Simulation summary

[r²SCAN] NiMnSi (Pnma, No. 62), (101) surface: surface energy per unit area = 1.9 J/m²
[r²SCAN] Au3Lu3Sb4 (I-43d, No. 220), H(i): E_bind (single H interstitial) = -1.35 eV, partial atomic volume of a single added H atom = 6.9 Å3, change in total magnetization of the cell upon insertion of one H atom = 0.00 Bohr magnetons
[HSE06] Nb3BiO9 (P2_1/m, No. 11): net spin moment = 0.0 Bohr magnetons per atom
[r²SCAN] lanthanum metaphosphate (LaP3O9) (C222_1, No. 20): mean specific surface energy of the Wulff polyhedron = 0.61 J/m², Wulff area fraction of the main facet family = 52 %, flatness of the minimum-surface-energy crystal shape = 1.07, particle elongation (Gibbs–Wulff construction) = 1.28, Wulff shape sphericity Ψ = 0.86, formation energy at a particle size of 5 nm = -2.654 eV atom⁻¹